With HSE06//r2SCAN+rVV10, we obtain for the removal of one surface atom as SiF4(g) on (101) surface of α-cristobalite SiO2 at an initial F coverage of 4.9 nm⁻² and an added HF coverage of 0.6 nm⁻² (simulation cell with a 1.63 nm² cross-section parallel to the surface) (remark: not checked against measurements; a rebuilt layer, which a real surface needn't reach; an upper bound) a ΔE_removal at the most favorable site found, with any ligands drawn from the surface of 4.61 eV.
Calculations on an O atom (neighbours Ga at 1.83 Å (which has 4 O), Zn at 1.89 Å (4 O), Zn at 2.05 Å (5 O)) in glassy InGaZnO4 (melt-quench model no. 6, without defects, 1 eV smearing, energy calibration from the experimental ZnO peak position) with r2SCAN with a full core hole (remark: such values missed their lab check; a learned potential made the glass) yield an O K-edge XANES onset energy at σ = 0.25 Mb of 532.18 eV, a normalized first moment of the O K-edge XAS spectrum over 528–548 eV of 538.65 eV, an O K-edge XAS peak position (1st of 2 peaks) of 535.1 eV and an energy of the 2nd of 2 maxima in the oxygen K-edge X-ray absorption spectrum of 537.5 eV.